Calculated properties

- ZnS [F-43m, #216], 90° Lomer dislocation, slip vector 1/2⟨110⟩ on (001), dislocation line ∥ ⟨110⟩, minimum-energy core of those found, 19 Å between the two cores of the dipole: r2SCAN (remark: not checked against measurements; the crystal between the cell's cores is strongly sheared) smallest Zn-S bond distance at the S core of the dislocation 2.20 Å, d_max(Zn–S) at the S core 2.52 Å, S–S bond distance in the S core 2.14 Å